| crystal | system | theory | remark | result |
|---|---|---|---|---|
| gaseous Si(SiH3)Cl3 | name: trichloro(silyl)silane | G0W0@ωB97X-D3(BJ)//ωB97X-D3(BJ) | - | binding energy of occupied level 7 counted down from the HOMO, degenerate levels counted once 14.8 eV; binding energy of occupied level 8 counted down from the HOMO, degenerate levels counted once 17.3 eV; binding energy of occupied level 9 counted down from the HOMO, degenerate levels counted once 19.0 eV |
| gaseous NF2Br | name: bromodifluoroamine | G0W0@ωB97X-D3(BJ)//ωB97X-D3(BJ) | - | binding energy of occupied level 7 counted down from the HOMO, degenerate levels counted once 18.7 eV; binding energy of occupied level 8 counted down from the HOMO, degenerate levels counted once 19.2 eV |
| gaseous Ru(CNMe) | name: (methyl isocyanide)ruthenium | G0W0@ωB97X-D3(BJ)//ωB97X-D3(BJ) | not checked against measurements | binding energy of occupied level 7 counted down from the HOMO, degenerate levels counted once 11.7 eV; binding energy of occupied level 8 counted down from the HOMO, degenerate levels counted once 13.2 eV; binding energy of occupied level 9 counted down from the HOMO, degenerate levels counted once 15.6 eV; binding energy of occupied level 10 counted down from the HOMO, degenerate levels counted once 17.8 eV; binding energy of occupied level 11 counted down from the HOMO, degenerate levels counted once 24.0 eV; binding energy of occupied level 12 counted down from the HOMO, degenerate levels counted once 28.5 eV |
| gaseous Ru(cod)(CO) | name: carbonyl(1,5-cyclooctadiene)ruthenium | G0W0@ωB97X-D3(BJ)//ωB97X-D3(BJ) | not checked against measurements | binding energy of occupied level 7 counted down from the HOMO, degenerate levels counted once 11.2 eV; binding energy of occupied level 8 counted down from the HOMO, degenerate levels counted once 11.5 eV; binding energy of occupied level 9 counted down from the HOMO, degenerate levels counted once 12.3 eV; binding energy of occupied level 10 counted down from the HOMO, degenerate levels counted once 12.7 eV; binding energy of occupied level 11 counted down from the HOMO, degenerate levels counted once 13.7 eV; binding energy of occupied level 12 counted down from the HOMO, degenerate levels counted once 14.3 eV |
| gaseous PBr2 | name: phosphorus dibromide | G0W0@ωB97X-D3(BJ)//ωB97X-D3(BJ) | not checked against measurements | binding energy of occupied level 7 counted down from the HOMO, degenerate levels counted once 13.9 eV; binding energy of occupied level 8 counted down from the HOMO, degenerate levels counted once 18.4 eV; binding energy of occupied level 9 counted down from the HOMO, degenerate levels counted once 19.3 eV; binding energy of occupied level 10 counted down from the HOMO, degenerate levels counted once 24.6 eV; binding energy of occupied level 11 counted down from the HOMO, degenerate levels counted once 25.6 eV |
| gaseous SiMe2(OMe) | name: methoxodimethylsilicon | G0W0@ωB97X-D3(BJ)//ωB97X-D3(BJ) | not checked against measurements | binding energy of occupied level 7 counted down from the HOMO, degenerate levels counted once 13.7 eV; binding energy of occupied level 8 counted down from the HOMO, degenerate levels counted once 14.0 eV; binding energy of occupied level 9 counted down from the HOMO, degenerate levels counted once 14.5 eV; binding energy of occupied level 10 counted down from the HOMO, degenerate levels counted once 14.8 eV; binding energy of occupied level 11 counted down from the HOMO, degenerate levels counted once 15.6 eV; binding energy of occupied level 12 counted down from the HOMO, degenerate levels counted once 17.1 eV |